Simulation summary

Rb2MoF4Br2 (I4/mmm) by DFT-PBEsol → formation energy from the elements -2.20 eV/atom
IrCo7 (Fm-3m), on the lattice of IrRh7 by rMS-RPBEl → magnetic moment per atom 1.81 μB per atom
Hf3TiC4 (Pmmm) by PET-OMAD-S (machine-learned potential) → incompressibility 234 GPa
IrO3 (P6322) by DFT (r2SCAN) → unit cell dimension a 4.719 Å, lattice parameter c 4.336 Å, density ρ 9.539 g/cm3, average nearest-neighbor distance 1.902 Å
B3N2P (R32) by TASK → m_h* (harmonic average over directions) 0.861 m₀
Au4Pd3 (I4/mmm) by SevenNet-l3i5 (machine-learned potential) → cell volume per atom 16.9 Å³ per atom
LaPt3Al2 (P6/mmm) by optB88-vdW → density of states within about 0.2 eV of the Fermi energy 0.358 states/eV per atom
Y3RhAl3Ge2 (P-62m) by DFT-PBEsol → lowest zone-center optical phonon frequency (negative if imaginary) 133.4 cm^-1, ab-plane electron-phonon resistivity at 300 K 40.25 μΩ cm, c-axis electron-phonon resistivity at 300 K 34.17 μΩ cm, electron-phonon coupling parameter 0.245, electron mean free path λ (300 K) 9.299 nm
SrPbBr4 (C2/m) by r2SCAN+rVV10 → cell volume per atom 35.8 Å³ per atom
CH5NO2 (Pc), at a pressure of 4 GPa by HSE06+D3(BJ) → lowest zone-center optical phonon frequency (negative if imaginary) 55.88 cm^-1
Sr2ScSbO6 (R-3) by SevenNet-0+D3(BJ) (machine-learned potential) → incompressibility 148 GPa
SrPb5Te6 (C2/m), +3% (010) biaxial strain by DFT (r2SCAN) (remark: without LO-TO splitting) → highest phonon wavenumber at q = 0 (without LO–TO splitting) 119 cm^-1
NbRh (Pm-3m) by hybrid DFT (HSE06) → formation energy from the elements -0.24 eV/atom
lanthanum orthoantimonate (I4_1/a) by DFT (LDA) → formation energy from the elements -2.69 eV/atom
Zr2Cu3Ga (R-3m) by r2SCAN+D3(BJ)-ATM → formation energy from the elements -0.30 eV/atom
CoCu2In2 (P3m1) by optPBE-vdW → magnetic moment per atom 0.14 μB per atom
In4N3P (P3m1) by hybrid DFT (HSE06) → cell volume per atom 17.7 Å³ per atom
PbZn3Se2Te2 (Pm) by hybrid DFT (HSE06) → cell volume per atom 28.8 Å³ per atom
Ta2NbNi (P4/mmm) by DFT-PBEsol → lowest zone-center optical phonon frequency (negative if imaginary) 92.15 cm^-1
GaAl2P2As (P3m1), at a pressure of 1.5 GPa by PET-OMat-S (machine-learned potential) → isotropic average of the lattice thermal conductivity tensor at 300 K 39.38 W/(m·K), lattice contribution to the thermal conductivity normal to the c axis at 300 K 43.23 W/(m·K), phonon thermal conductivity along the c-axis at 300 K 31.69 W/(m·K), directionally averaged lattice thermal conductivity at 300 K without isotope scattering 39.94 W/(m·K)
BaTiPb2O6 (P4mm) by DFT (r2SCAN) → conduction-band effective mass 0.26 m₀
Nb2Pd (Fmmm), +1% (100) biaxial strain by DFT-PBEsol → lowest zone-center optical phonon frequency (negative if imaginary) 76.33 cm^-1
Pd2SiGeS8 (P-1) by r2SCAN+D3(BJ) → m_h* (harmonic average over directions) 0.916 m₀, maximum zone-centre vibrational frequency of the computational cell 430.8 cm^-1, ΔE_mix vs. C2/m PdSiS4 and C2/m PdGeS4 1.729 meV atom⁻¹
Nb2W2CN3 (P3m1) by PET-MAD-S 1.6 (machine-learned potential) → incompressibility 271 GPa